DFT results

## cubic Mo$_{3}$Pd in Pm$\bar{3}$m, cubic, fixed Mo$_{3}$Ni cell
MACE-MPA-0 (machine-learned potential) results
lowest zone-center optical phonon frequency (negative if imaginary): 166.7 cm^-1

## cubic Rb$_{4}$MgCo$_{3}$F$_{12}$ in Im$\bar{3}$m, cubic
PBE+U results
E$_{f}$: -2.85 eV per atom

## monoclinic ZrTiH$_{2}$ in Pm, monoclinic
DFT (PBE) results
atomic volume: 11.6 Å^3/atom

## trigonal InGaSb$_{2}$ in P3m1, trigonal
r2SCAN+rVV10 results
remark: without LO-TO splitting
highest-frequency Γ mode without LO–TO splitting: 211 cm^-1

## NbMo2ReS8 in P-6m2, +1.6% biaxial strain in the (0001) plane
PBE+D3(BJ) results
atomic volume: 18.1 Å^3/atom

## cubic cobalt in Fm$\bar{3}$m, cubic
DFT (PBE) results
compression modulus: 215 GPa
experiment: bulk modulus = 187 GPa (fcc)

## monoclinic Al$_{2}$NP in Cm, monoclinic, fixed Ga$_{2}$NP cell
DFT (PBEsol) results
remark: doubtful: the result may have an error that comes from the set-up or the analysis
mean radius of the first coordination shell around the aluminum site: 2.118 Å

## hexagonal LiZnC$_{12}$ in P6/mmm, hexagonal
r2SCAN meta-GGA results
DOS within ~0.4 eV of E$_{F}$: 0.127 states/eV per atom

## orthorhombic Ca$_{2}$Cr$_{2}$O$_{5}$ in Pbam, orthorhombic, -1% (001) biaxial strain
r2SCAN meta-GGA results
remark: not the ground state
largest O–ligand distance in the first coordination shell: 1.976 Å
relative change in the (001) interplanar spacing: 0.733 %

## rhombohedral phosphorus triiodide in R$\bar{3}$, rhombohedral, at 4 gigapascals
DFT-LDA results
hole effective mass m$_{h}$* harmonically averaged over directions: 0.630 m_e

## monoclinic Cu$_{2}$CdZnO$_{4}$ in Pm, monoclinic
DFT (PBE) results
calculated band gap: 0.00 eV

## monoclinic SnPSe$_{3}$ in P2$_{1}$/c, monoclinic, ε_[100] = -1%, uniaxial
DFT (PBE) results
hole effective mass m$_{h}$* harmonically averaged over directions: 0.827 m_e
ΔE vs. the undeformed cell: 0.354 meV/atom
uniaxial stress (tension positive): -0.387 GPa

## orthorhombic hydrogen in Cmce, orthorhombic
DFT-LDA results
remark: doubtful: it includes the strain energy of another functional's geometry
relative total energy (I4/mmm phase taken as zero): -2.39 meV/atom

## trigonal GeSiC$_{2}$ in P3m1, trigonal
PW91 results
remark: doubtful: it includes the strain energy of another functional's geometry
E$_{f}$: 0.12 eV per atom

## Ba2SbVO6 in P4/mmm, spins alternating (100) planes
DFT (PBE) results
atomic volume: 13.9 Å^3/atom

## cubic PdAu$_{3}$ in Pm$\bar{3}$m, cubic, fixed NiAu$_{3}$ cell
EAM (force field) results
compression modulus: 211 GPa

## tetragonal Hf$_{2}$RuNi in P4/mmm, tetragonal, (001) biaxial strain, ε$_{∥}$ = +2%, ε$_{⊥}$ = 0
DFT (PBEsol) results
remark: doubtful
ΔE vs. the undeformed cell: 16.12 meV/atom

## P$_{2}$Te$_{2}$S, two-dimensional crystal
PBE+rVV10L results
E$_{vac}$ − E$_{VBM}$: 4.57 eV

## wurtzite InSb in P63mc, started as Cmc21
PBE+D4 results
compression modulus: 42 GPa
experiment: InSb (zincblende, F-43m): bulk modulus = 47 GPa

## 211 MAX phase Zr$_{2}$AlC
DFT (PBE) results
atomic volume: 17.4 Å^3/atom

## trigonal In$_{2}$GaP$_{3}$ in P3m1, trigonal, ε_[0001] = +0.75%, uniaxial
GLLB-SC results
electron effective mass: 0.10 m_e

## monoclinic NbPtS$_{4}$ in P2/m, monoclinic
PBE+D3(BJ) results
ρ: 6.128 g cm⁻³
⟨d$_{NN}$⟩: 2.422 Å
a: 5.429 Å
lattice parameter b: 3.493 Å
unit cell dimension c: 5.948 Å
cell angle beta (conventional cell): 90.86 deg

## tetragonal Pb$_{2}$TeS in P4/mmm, tetragonal
MACE-MPA-0 (machine-learned potential) results
atomic volume: 31.8 Å^3/atom

## HfSeTe, two-dimensional crystal, +2% in-plane biaxial strain
r2SCAN meta-GGA results
ΔE vs. the undeformed cell: 7.323 meV/atom
mean in-plane 2D stress (positive = tensile): 1.469 N/m